First-principles data

near-interface Ge dangling bond (three O neighbours) with an extra H, GeO2 on Ge(110), depth in a-GeO2 = 2.0 Å, relative to interface 2
functional: r2SCAN meta-GGA
remark: one site in one model; shallow levels aren't counted; a lower structure may be missing
thermodynamically stable charge state across the entire band gap of Ge: 0.00 e

magnesium oxide (MgO), gallium-on-magnesium substitution paired with a titanium-on-magnesium substitution, charge -1, spin 1, about C2v symmetry, nucleus: O with 5 Mg at 2.05 to 2.15 Å and 1 Ga at 2.18 Å, 4.56 Å from the atom with the most spin, mean of 2 alike
functional: PBEsol on HSE06 geometries
isotropic hyperfine parameter a for ¹⁷O: 5.86 MHz
¹⁷O anisotropic hfi parameter (A∥ − a)/2: 0.57 MHz
¹⁷O quadrupole coupling constant: -0.98 MHz
net unpaired spin inside the atomic Voronoi polyhedron: -0.009 electrons

α-cristobalite SiO2(101) slab bearing 4.9 single silanols (≡Si-OH) per square nanometer of surface, band of the rock of CH3 bonded to Hf (the lower in wavenumber of 2 such; one mode per cell) at the reacting site after the step O-H* + Hf(MeCp)2Me(OMe) → O-Hf(MeCp)2Me* + MeOH, A_cell = 1.6 nm²
functional: DFT (PBEsol)
remark: not checked against measurements; the product may have lower forms; rough, from few k-points
total in-plane IR intensity per cell (both components added): 3.2 km/mol

HBr adsorbed on fluorinated α-Al2O3(1-102) with 8.2 terminal F and 8.2 bridging F per nm², molecular adsorbate, areal density 0.82 nm⁻²
functional: r2SCAN+rVV10
remark: the surface is metastable, as it has a lower form
distortion energy of the surface on adsorption: 0.03 eV
E_def(adsorbate): 0.00 eV
adsorbate-surface interaction energy E_int at the adsorbed geometry: -0.27 eV
non-local dispersion part of the adsorption energy: -0.13 eV
ΔE_ZPE on adsorption: 0.03 eV
top harmonic vibrational wavenumber of the adsorbate: 2626 cm^-1

clean Rh(111), band of the rock of CH3 bonded to N (the 2nd highest in wavenumber of 3 such; one mode per cell) at the reacting site before the step NMe2* + H* → HNMe2 (earlier: HNMe2 dissociates at a bond to H), A_cell = 1.0 nm²
functional: r2SCAN+rVV10
portion of the band attributable to the stated motion: 79 %

a single Sn adatom on W(100)
functional: r2SCAN+rVV10
remark: this method missed its lab check on barriers; the slab's magnetism may be an artefact
activation energy for adatom hopping along the easiest direction: 1.271 eV
surface migration energy by the hopping mechanism, second easiest direction: 1.563 eV
adatom–substrate atom exchange barrier: 1.882 eV

(100)-oriented LiF surface, ligand transfer F* + SiCl3(CH3) → Cl* + SiFCl2(CH3), which hands Cl to a top Li atom (originally bonded to 5 F), A = 1.18 nm² per surface cell
functional: HSE06-D3(BJ)//r2SCAN+rVV10
remark: r2SCAN+rVV10 missed its lab check on barriers; a lower path may exist
energy barrier from the adsorbed state: 0.92 eV
transition state energy with respect to the separated reactants: 0.28 eV
activation energy of the reverse reaction, measured from an intermediate: 0.13 eV

the reactant complex of the gas-phase protolysis Ga(CH3O)2F + CH3OH → Ga(CH3O)3 + HF, singlet
functional: ωB97X-D3(BJ)
r(Ga–F) of the scissile bond: 1.79 Å
Mayer bond order (MBO) of the Ga–F bond cleaved during the reaction: 0.91
r(H–O) of the scissile bond: 0.97 Å
Mayer bond order (MBO) of the H–O bond cleaved during the reaction: 0.94
r(Ga–O) for the bond made in the reaction: 2.06 Å
Ga-O Mayer bond order (bond formed by the reaction): 0.42